* Bi_6 cluster supported on bare rutile TiO2(110), most favorable lying-down configuration: r2SCAN+rVV10 (remark: depends on the slab's thickness; the flat form isn't level) minimum Bi–Bi distance within the cluster 2.93 Å, min. distance to a surface oxygen atom 2.16 Å, cluster net charge from Bader analysis 1.25 e, μ_spin(cluster), Hirshfeld 0.9 μ_B, adhesion energy relative to the free cluster frozen in its supported geometry (positive = bound) 2.83 eV
* Bi_6 cluster on monolayer MoTe2, lowest-energy 3D or upright configuration: r2SCAN+rVV10 minimum Bi–Bi distance within the cluster 3.01 Å, min. distance to a surface tellurium atom 3.79 Å, cluster net charge from Bader analysis 0.13 e, μ_spin(cluster), Hirshfeld 0.0 μ_B, adhesion energy relative to the free cluster frozen in its supported geometry (positive = bound) 1.10 eV
* 6-atom bismuth cluster supported on monolayer PtSe2 in the 1T phase, most favorable lying-down configuration: r2SCAN+rVV10 minimum Bi–Bi distance within the cluster 2.88 Å, min. distance to a surface selenium atom 2.86 Å, cluster net charge from Bader analysis 0.84 e, μ_spin(cluster), Hirshfeld 0.0 μ_B, adhesion energy relative to the free cluster frozen in its supported geometry (positive = bound) 1.95 eV